compound, space group, method, surface formation energy of the most favourable termination of the easiest face at the B-rich extreme [J m-2], WF of the most easily formed facet in its most stable termination at the boron-rich chemical potential limit [eV]
orthorhombic LuNb2B4 (lutetium niobium boride), Immm, r²SCAN, 1.07, 3.36